r²SCAN+rVV10 gives a surface N atom (bonded to 2 Si, and to Ge of the adsorbate; 0.3 Å below the adsorbate-free surface's top heavy atom) beside reacted GeH4 (split into GeH3 (on N and Si) and H (on Si)) on bare β-Si3N4(0001) (coverage 0.67 per nm²) (remark: the surface is metastable, as it has a lower form; other products may be lower) a shortest bond length N-Si of 1.74 Å, a longest bond length N-Si of 1.75 Å and a bond length N-Ge (to the adsorbate) of 1.81 Å.